When one H2O molecule in amorphous SiO_x network with stoichiometry x = 1.5 (represented by Si$_{44}$O$_{66}$) (bottleneck geometry for a single cell: centre to nearest atom of the empty glass 1.92 Å, ring composition 7 Si and 6 O, shortest guest–glass separation H···O 1.60 Å) is calculated with transition-state theory on r2SCAN+rVV10 (remark: not checked against measurements; the glass is a bond-switching model; may hold only below about 10^2 Pa; uncertain by an order of magnitude or more; a real film may be far more permeable), the log10(P in mol/m/s/Pa) for the given cell, dilute-gas regime, 25 °C is -21.1.
When one Kr atom in 7 at.% F-doped silica glass (SiOF) modeled as Si$_{36}$F$_{8}$O$_{68}$ (diffusion bottleneck in a single cell, its center 2.34 Å from the closest atom of the guest-free glass, closest contact d(Kr–F) = 2.87 Å) is calculated with transition-state theory on r2SCAN+rVV10 (remark: not checked against measurements; the glass is a bond-switching model; may hold only below about 10^5 Pa; uncertain by an order of magnitude or more; a real film may be far more permeable), the log10(P in mol/m/s/Pa) for the given cell, dilute-gas regime, 25 °C is -22.5.
When one Ne atom in amorphous AlN is calculated with transition-state theory on r2SCAN on r2SCAN+rVV10 geometries (remark: not checked against measurements; a learned potential made the glass; uncertain by an order of magnitude or more; a real film may be far more permeable), the log₁₀[P/(mol m⁻¹ s⁻¹ Pa⁻¹)] for the dilute gas at 25 °C, 5-cell median is -85.1, the log₁₀[P/(mol m⁻¹ s⁻¹ Pa⁻¹)] for the dilute gas at 200 °C, 5-cell median is -59.0 and the log₁₀[P/(mol m⁻¹ s⁻¹ Pa⁻¹)] for the dilute gas at 400 °C, 5-cell median is -45.7.
When one CO2 molecule in amorphous Si4O5N2 (at one cell's bottleneck, in a ring of 7 Si, 3 N and 4 O atoms, centred 2.2 Å from the nearest atom of the undisturbed glass, closest contact O to O 2.42 Å) is calculated with transition-state theory on r2SCAN+rVV10 (remark: not checked against measurements; a learned potential made the glass; for the intact gas, which may also react with the glass; uncertain by an order of magnitude or more; a real film may be far more permeable), the log10(P in mol/m/s/Pa) for the given cell, dilute-gas regime, 25 °C is -59.8, the log10(P in mol/m/s/Pa) for the given cell, dilute-gas regime, 200 °C is -43.8, the log10(P in mol/m/s/Pa) for the given cell, dilute-gas regime, 400 °C is -35.6 and the log10(P in mol/m/s/Pa) for the given cell, dilute-gas regime, 900 °C is -27.2.
When one He atom in SiBCN (amorphous, 8 at% H, model formula Si$_{28}$B$_{24}$N$_{54}$C$_{8}$H$_{10}$) is calculated with transition-state theory on rev-vdW-DF2 on r2SCAN+rVV10 geometries (remark: not checked against measurements; the glass is a bond-switching model; uncertain by an order of magnitude or more; a real film may be far more permeable), the log₁₀[P/(mol m⁻¹ s⁻¹ Pa⁻¹)] for the dilute gas at 25 °C, 5-cell median is -18.9, the log₁₀[P/(mol m⁻¹ s⁻¹ Pa⁻¹)] for the dilute gas at 200 °C, 5-cell median is -16.8 and the log₁₀[P/(mol m⁻¹ s⁻¹ Pa⁻¹)] for the dilute gas at 400 °C, 5-cell median is -15.7.
When one H2 molecule in organosilicate glass (SiCOH) with one methyl group to each Si (modelled as Si22C22O33H66) is calculated with transition-state theory on PBE0-D3(BJ) on r2SCAN+rVV10 geometries (remark: not checked against measurements; the glass is a bond-switching model; uncertain by an order of magnitude or more; a real film may be far more permeable), the log₁₀[P/(mol m⁻¹ s⁻¹ Pa⁻¹)] for the dilute gas at 25 °C, 5-cell median is -15.3, the log₁₀[P/(mol m⁻¹ s⁻¹ Pa⁻¹)] for the dilute gas at 200 °C, 5-cell median is -14.3 and the log₁₀[P/(mol m⁻¹ s⁻¹ Pa⁻¹)] for the dilute gas at 400 °C, 5-cell median is -13.7.
We ran transition-state theory on r2SCAN on r2SCAN+rVV10 geometries on one He atom in amorphous SiO$_{2}$ (low density) (remark: not checked against measurements; the glass is a bond-switching model; may be far too high, as there is hardly a barrier; uncertain by an order of magnitude or more; a real film may be far more permeable; in some cells what the saddle joins is unconfirmed, or the top is approximate, as no saddle converged) and found that its log₁₀[P/(mol m⁻¹ s⁻¹ Pa⁻¹)] for the dilute gas at 25 °C, 5-cell median is -12.9, its log₁₀[P/(mol m⁻¹ s⁻¹ Pa⁻¹)] for the dilute gas at 200 °C, 5-cell median is -12.7, its log₁₀[P/(mol m⁻¹ s⁻¹ Pa⁻¹)] for the dilute gas at 400 °C, 5-cell median is -12.6 and its log₁₀[P/(mol m⁻¹ s⁻¹ Pa⁻¹)] for the dilute gas at 900 °C, 5-cell median is -12.4.
We ran transition-state theory on r2SCAN+rVV10 on one H2O molecule in BPSG (Si$_{28}$B$_{6}$P$_{4}$O$_{75}$ model, Si:B:P = 14:3:2) (one cell's bottleneck, 8 Si/2 B/1 P/11 O ring, center 2.04 Å from nearest pristine-glass atom, min. contact 1.58 Å (H–O)) (remark: not checked against measurements; the glass is a bond-switching model; may hold only below about 10^2 Pa; a lower path may be missing; uncertain by an order of magnitude or more; a real film may be far more permeable) and found that its log10(P in mol/m/s/Pa) for the given cell, dilute-gas regime, 25 °C is -20.0.